Calculated properties

We ran r2SCAN+rVV10 on triclinic Nb6 O29 Sr14 [P1] and found that its mean atomic volume is 15.4 Å^3/atom.

We ran optB86b-vdW on hexagonal lead disulfide (PbS2) [P6_3mc] and found that its net magnetization is 0.00 μB/atom.

We ran r2SCAN on monoclinic B2 Ca1 O6 Sr2 [C2/c] and found that its net magnetization is 0.00 μB/atom.

When trigonal Ca2 O3 V1 [P-3m1] is calculated with r2SCAN, with HSE06's ε∞, the εs is 10.8.